First-principles data

compound	symmetry	case	theory	phonon resistivity ρph perpendicular to c at T = 300 K [μΩ-cm]	e-ph resistivity at 300 K (I ∥ c) [μΩ-cm]	electron-phonon coupling constant λ	electronic mean free path at T = 300 K [nm]
Nb5C2N3	P-6m2	-	r2SCAN	15.61	183.6	0.314	6.478
tetragonal ScAu5	P4/mmm	cell parameters taken from YAu5	r2SCAN	22.28	25.63	0.631	6.503
tetragonal VRu	P4/nmm	-	r2SCAN	21.55	42.40	0.723	3.976
Zr2TiAg	P42/mmc	-	r2SCAN	80.36	72.95	0.941	2.016
tetragonal ordered ScMg0.5Zn0.5	P4/mmm	cell parameters taken from Sc2AgZn	PBEsol	42.95	47.81	0.365	3.040
hexagonal LuO	P63/mmc	cell parameters taken from ScO	PBEsol	25.11	6.442	0.298	10.15
tetragonal MgScAu2	P4/mmm	-	r2SCAN	14.93	12.30	0.479	7.398
hexagonal Ti4SbN2S	P-6m2	cell parameters taken from Ti4AsN2S	PBEsol	20.05	27.75	0.314	7.808
tetragonal WRuNi2	I4/mmm	-	r2SCAN	41.63	33.10	0.581	3.205
tetragonal Zr4AlSn	I422	-	r2SCAN	55.22	41.55	0.395	3.820
tetragonal ZrTa5Pt2	P-4m2	cell parameters taken from TiTa5Pt2	r2SCAN	122.1	76.91	0.661	3.265
BaSrRhGe	R3m	-	r2SCAN	50.21	886.3	0.623	2.760
tetragonal TiPd5Sb	P4/mmm	-	r2SCAN	37.28	64.91	0.184	10.37
hexagonal SbCu	P63/mmc	-	PBEsol	10.96	10.64	0.572	8.275
hexagonal HfRhPt	P63/mmc	-	r2SCAN	47.79	39.75	0.557	4.089
Hf4RhCu	P4/mmm	on the lattice of Hf4RhAu	PBEsol	22.36	50.67	0.312	6.647